Crystal, Functional, Remark, Result
melt-quenched amorphous HfSrOx (Hf:Sr = 70:30), r2SCAN+rVV10, a learned potential made the glass, "constant-volume specific heat (harmonic approximation, 100 K) 0.137 J/(g K); constant-volume specific heat (harmonic approximation, 150 K) 0.196 J/(g K); constant-volume specific heat (harmonic approximation, 200 K) 0.241 J/(g K); constant-volume specific heat (harmonic approximation, 250 K) 0.273 J/(g K); constant-volume specific heat (harmonic approximation, 300 K) 0.297 J/(g K); constant-volume specific heat (harmonic approximation, 400 K) 0.326 J/(g K)"
amorphous Al65Si13Hf12Sr10 oxide, r2SCAN+rVV10, a learned potential made the glass, "constant-volume specific heat (harmonic approximation, 100 K) 0.197 J/(g K); constant-volume specific heat (harmonic approximation, 150 K) 0.314 J/(g K); constant-volume specific heat (harmonic approximation, 200 K) 0.414 J/(g K); constant-volume specific heat (harmonic approximation, 250 K) 0.495 J/(g K); constant-volume specific heat (harmonic approximation, 300 K) 0.559 J/(g K); constant-volume specific heat (harmonic approximation, 400 K) 0.648 J/(g K)"
amorphous Ge30Si30Se40, r2SCAN+rVV10, a learned potential made the glass, "constant-volume specific heat (harmonic approximation, 100 K) 0.227 J/(g K); constant-volume specific heat (harmonic approximation, 150 K) 0.289 J/(g K); constant-volume specific heat (harmonic approximation, 200 K) 0.326 J/(g K); constant-volume specific heat (harmonic approximation, 250 K) 0.349 J/(g K); constant-volume specific heat (harmonic approximation, 300 K) 0.363 J/(g K); constant-volume specific heat (harmonic approximation, 400 K) 0.379 J/(g K)"
melt-quenched amorphous SnInGaZnOx (Sn:In:Ga:Zn = 39:24:21:16), r2SCAN+rVV10, a learned potential made the glass, "constant-volume specific heat (harmonic approximation, 500 K) 0.469 J/(g K); constant-volume specific heat (harmonic approximation, 600 K) 0.484 J/(g K)"
"a-Fe–Zr–Si (73 at.% Fe, 13 at.% Zr and 14 at.% Si)", DFT (r2SCAN), a learned potential made the glass, "constant-volume specific heat (harmonic approximation, 500 K) 0.426 J/(g K); constant-volume specific heat (harmonic approximation, 600 K) 0.431 J/(g K)"
"a-Fe–Ta–B (72 at.% Fe, 9 at.% Ta and 19 at.% B)", DFT (r2SCAN), a learned potential made the glass, "constant-volume specific heat (harmonic approximation, 500 K) 0.403 J/(g K); constant-volume specific heat (harmonic approximation, 600 K) 0.409 J/(g K)"
"melt-quenched amorphous Si0.716C0.135N0.149:H (26 at.% H, density 2.254 g/cm³)", r2SCAN+rVV10, a learned potential made the glass; the alloy has partly unmixed, "constant-volume specific heat (harmonic approximation, 100 K) 0.281 J/(g K); constant-volume specific heat (harmonic approximation, 150 K) 0.457 J/(g K); constant-volume specific heat (harmonic approximation, 200 K) 0.604 J/(g K); constant-volume specific heat (harmonic approximation, 250 K) 0.722 J/(g K); constant-volume specific heat (harmonic approximation, 300 K) 0.816 J/(g K); constant-volume specific heat (harmonic approximation, 400 K) 0.952 J/(g K)"
amorphous Zr67Ni26Al7, DFT (r2SCAN), a learned potential made the glass, "constant-volume specific heat (harmonic approximation, 500 K) 0.313 J/(g K); constant-volume specific heat (harmonic approximation, 600 K) 0.315 J/(g K)"